DFT results

compound & symmetry & theory & remark & result \\
\hline
BaW$_2$O$_6$ & C2/m & GW (G0W0@r2SCAN) & - & calculated direct band gap 1.78 eV; abs(E$_{VBM}$↑ − E$_{VBM}$↓) 3.42 eV; energy separation between the spin-up and spin-down conduction band minima 0.22 eV; quasi-particle pole strength at the valence band top 0.71; quasiparticle renormalization factor Z at the CBM 0.73 \\
BaZnCm2S5 & I4/mcm & HSE06 & - & calculated direct band gap 2.30 eV; calculated band gap in the presence of spin-orbit coupling 2.26 eV \\
orthorhombic perovskite EuRhO$_3$ & - & HSE06 & - & calculated direct band gap 1.86 eV \\
LiAmTi2O6 & Pmc21 & HSE06 & - & calculated direct band gap 3.21 eV \\
RbAgNpSe3 & Cmcm & HSE06 & - & calculated direct band gap 1.69 eV \\
Ag$_2$Zn$_2$Cl$_7$ & C2/m & r2SCAN+rVV10 & - & calculated direct band gap 0.25 eV \\
Na$_3$AgPu$_2$S$_6$ & C2/m & HSE06 & - & calculated direct band gap 1.35 eV \\
C$_{13}$H$_8$ClNO$_4$ & Cc & HSE06 & - & calculated direct band gap 3.30 eV; calculated band gap in the presence of spin-orbit coupling 3.30 eV \\
Rb$_3$Pm$_2$HoTe$_6$ & C2/m & HSE06 & 4f levels left out & calculated direct band gap 2.53 eV \\
Cs$_2$AuICl$_6$ & I4/mmm & r2SCAN+rVV10 & - & calculated direct band gap 0.53 eV; calculated band gap in the presence of spin-orbit coupling 0.22 eV \\
PbMnInCl$_5$ & C2/c & HSE06 & - & calculated direct band gap 4.16 eV; calculated band gap in the presence of spin-orbit coupling 3.67 eV \\
K$_2$RuBr$_4$Cl$_2$ & C2/m & r2SCAN+rVV10 & - & calculated direct band gap 0.47 eV \\
TcO$_3$Cl & P2$_1$/c & HSE06 & - & calculated direct band gap 4.40 eV; calculated band gap in the presence of spin-orbit coupling 4.35 eV \\
C$_{36}$H$_{20}$N$_{10}$O$_{10}$Pb$_2$ & P$\bar{1}$ & HSE06 & - & calculated direct band gap 3.65 eV; calculated band gap in the presence of spin-orbit coupling 3.60 eV; calculated direct band gap with SOC 3.62 eV \\
C16H15NO3 & P-1 & r2SCAN+rVV10 & - & calculated direct band gap 2.48 eV \\
Mg$_2$SnO$_4$ (magnesium orthostannate) & P4$_1$22 & HSE06 & - & calculated direct band gap 4.85 eV; calculated band gap in the presence of spin-orbit coupling 4.75 eV; calculated direct band gap with SOC 4.85 eV \\
LiCrSnS4 & Imma & HSE06 & - & calculated direct band gap 1.79 eV; calculated band gap in the presence of spin-orbit coupling 1.78 eV \\
Sr$_2$PtHfO$_6$ & P2$_1$/c & HSE06 & - & calculated direct band gap 3.54 eV; calculated band gap in the presence of spin-orbit coupling 3.45 eV; calculated direct band gap with SOC 3.49 eV \\
Ca$_{10}$(PO$_4$)$_6$S & P$\bar{3}$ & HSE06 & - & calculated direct band gap 5.20 eV; calculated band gap in the presence of spin-orbit coupling 5.18 eV \\
Fr$_3$AgF$_4$ & Immm & HSE06 & - & calculated direct band gap 3.69 eV; calculated band gap in the presence of spin-orbit coupling 3.65 eV; calculated direct band gap with SOC 3.65 eV \\
SrEuHf$_2$O$_6$ & Cmmm & HSE06 & - & calculated direct band gap 2.27 eV \\
palmierite (potassium lead sulfate) & - & HSE06 & - & calculated direct band gap 6.27 eV; calculated band gap in the presence of spin-orbit coupling 5.36 eV; calculated direct band gap with SOC 5.61 eV \\
NaBiPaS$_4$ & Imma & HSE06 & - & calculated direct band gap 2.19 eV \\
Li$_3$CaCrN$_3$ & R$\bar{3}$ & r²SCAN & - & calculated direct band gap 0.72 eV \\